Calculated properties

r2SCAN meta-GGA run on Nb6SnTe (Pm-3) finished: PDOS(EF) of niobium 4d orbitals per eV per atom of Nb = 0.39, PDOS(EF) of tin 5s orbitals per eV per atom of Sn = 0.009, PDOS(EF) of tin 5p orbitals per eV per atom of Sn = 0.051, PDOS(EF) of tellurium 5s orbitals per eV per atom of Te = 0.003, PDOS(EF) of tellurium 5p orbitals per eV per atom of Te = 0.026
r²SCAN + spin-orbit coupling run on roaldite (Fe₄N) finished: N orbital moment for magnetization along the a axis = 0.002 μ_B
r2SCAN meta-GGA run on Ca₂Pd₃CuAs₄ (P-4m2) finished: colour parameter L* = 74, color coordinate a* = 11, b* coordinate in CIELAB colour space = 25, colour coordinate C* (CIELAB) = 27
r2SCAN meta-GGA run on Ca₂Au₅Al₂ (P4/mmm) finished: DOS(EF) (with SOC) = 0.33 per eV per atom